Calculated properties

| compound | case | theory | remark | Cl-Cl bond distance [Å] | Cl–O(surf) bond length [Å] | vertical position with respect to the top non-H surface atom prior to adsorption [Å] |
|---|---|---|---|---|---|---|
| hydroxylated wurtzite ZnO(0001), with 5.6 bridging OH per nm² | Cl atom (bonded to Cl, and to O of the surface) of intact adsorbed Cl2, coverage 0.92 per nm² | r²SCAN+rVV10 | the slab has an unscreened polarization field; partly dissociated, with a bond stretched by over 18%; at best metastable, as a reacted form is lower; a bond of the surface opens | 2.38 | 1.94 | 1.0 |